DFT results

formula & symmetry & case & functional & remark & result \\
\hline
the reaction cyclo[C(CHCH2)CHCHCHCH]* → cyclo[C(CHCH)CHCHCHCH]* + H* on Ni/Si-terminated NiSi(010) (axes b < a < c) & - & - & optB88-vdW//rev-vdW-DF2 & not checked against measurements & energy of reaction with all species adsorbed separately 0.59 eV \\
hydroxylated hexagonal La₂O₃(0001) (10.0 OH/nm²) & - & C atom (bonded to 3 H and C; one of 2 alike) of intact adsorbed acetylacetone (enol), adsorbed at a surface density of 0.83 × 10¹⁴ per cm² & r²SCAN on r²SCAN+rVV10 geometries & one of several forms of this termination; the surface is metastable, as it has a lower form; at best metastable, as a reacted form is lower; a bond of the surface opens & ground-state q_Bader(C) 0.03 e; difference between the highest and lowest initial-state C 1s shifts of like atoms 0.34 eV \\
bare alpha-Al₂O₃(0001) & - & reaction AlCl3(CH3CN)* + CH3CN(g) → AlCl3(CH3CN)2* at a top Al atom (originally bonded to 3 O), in-plane supercell area: 1.37 nm2 & HSE06-D3(BJ)//r²SCAN+rVV10 & not checked against measurements; a state may be metastable; crowded by its periodic images & reaction energy ΔE for taking up the ligand -0.73 eV \\
Ru & P63/mmc & Si-C pair (Si on Ru's site and interstitial C), 96-site supercell, 4.50 Å apart, sharing 1 host neighbour, C beside 6 Ru & r²SCAN & - & nearest C–Ru separation 1.98 Å \\
rutile germanium(IV) oxide & #136 & Rh_Ge center & r²SCAN with HSE06 band edges & such peaks were too low in GaN & photoluminescence peak energy for radiative recombination of a valence-band hole with the defect in charge state -1 1.65 eV \\
CuAu-I ordered In₀.₅Ga₀.₅As & - & Sn_In-C_As, In and Ga in alternate (001) planes (the real alloy is mostly random), charge 0, Cs symmetry, local vibrational mode: the 2nd highest of 3 & r²SCAN & - & Δω_harm (¹²C→¹³C at defect C) -19.2 cm⁻¹ \\
the reactant complex of the gas-phase protolysis Ta((CH3)3CN)(N(CH3)2)3 + H2O2 → Ta((CH3)3CN)(N(CH3)2)2(OOH) + HN(CH3)2 & - & singlet & r²SCAN-D4//ωB97X-D3(BJ) & not checked against measurements & enthalpy relative to the separated reactants at 298 K -42.3 kJ mol⁻¹ \\
dehydrated a-SiO₂ surface carrying free OH groups (1.4 per nm²) alongside strained, exposed Si atoms & - & C atom (bonded to 3 H and N; one of 6 alike) of intact adsorbed ZrCp(NMe2)3, adsorbed at a surface density of 0.69 × 10¹⁴ per cm² & PBEsol ΔSCF on r²SCAN+rVV10 geometries & not checked against measurements; one small patch, and a learned potential made the glass; the surface is metastable, as it has a lower form; partly dissociated, with a bond stretched by over 18%; at best metastable, as a reacted form is lower & C 1s core-level shift relative to C bonded to 3 H and N in gas-phase ZrCp(NMe2)3 0.83 eV \\